Calculated properties

At the PET-MAD-S 1.6 (machine-learned potential) level, Au₂In₂Bi in P3̄m1, No. 164 shows a volume of 24.8 Å³ per atom.